{"formula": "scandium oxide (Sc2O)", "sg": "P-3m1", "case": "(11-20)-oriented surface, 6.4 Å slab", "xc": "r2SCAN meta-GGA", "surface energy [J/m^2]": 1.29}
{"formula": "PtSbTe(001)", "sg": "P213", "case": "9.8 Å slab", "xc": "PET-OMAD-S (machine-learned potential)", "surface energy [J/m^2]": 0.41}
{"formula": "Mg2AgInS4", "sg": "Cm", "case": "(010) surface, 6.1 Å film", "xc": "HSE06 hybrid DFT", "surface energy [J/m^2]": 0.51}
{"formula": "Mg4NiAu2", "sg": "R-3m", "case": "(10-10) surface, 6.4 Å film", "xc": "vdW-DF-cx", "remark": "doubtful: it includes the strain energy of another functional's geometry", "surface energy [J/m^2]": 1.43}
{"formula": "intermetallic Ta4Ru5Zn(110)", "sg": "P4/mmm", "case": "4.5 Å slab", "xc": "DFT (PBEsol)", "surface energy [J/m^2]": 2.35}
{"formula": "Ag2Al", "sg": "Cm", "case": "(010) surface, 5.8 Å film", "xc": "DFT (PBEsol)", "surface energy [J/m^2]": 1.12}
{"formula": "In2Al2PSb3(010)", "sg": "Cm", "case": "6.6 Å slab", "xc": "HSEsol", "remark": "doubtful: it includes the strain energy of another functional's geometry", "surface energy [J/m^2]": 0.65}
{"formula": "BiAs3", "sg": "R-3m", "case": "(0001) surface, 3.7 Å film", "xc": "WC", "remark": "doubtful: it includes the strain energy of another functional's geometry", "surface energy [J/m^2]": 0.23}
{"formula": "rock-salt NpTe(110)", "case": "4.3 Å slab", "xc": "HSE06 hybrid DFT", "remark": "doubtful: it includes the strain energy of another functional's geometry", "surface energy [J/m^2]": 0.16}
{"formula": "hafnium nitride (Hf3N)", "sg": "R-3c", "case": "(11-20)-oriented surface, 11.0 Å slab", "xc": "r²SCAN+SOC", "remark": "doubtful: it includes the strain energy of another functional's geometry", "surface energy [J/m^2]": 2.66}
{"formula": "InHBr(010)", "sg": "C2/m", "case": "13.1 Å slab", "xc": "optB88-vdW", "remark": "doubtful: it includes the strain energy of another functional's geometry", "surface energy [J/m^2]": 0.19}
{"formula": "intermetallic LaPd2Ga(11-20)", "sg": "R-3m", "case": "4.4 Å slab", "xc": "PET-OMat-S (machine-learned potential)", "surface energy [J/m^2]": 0.96}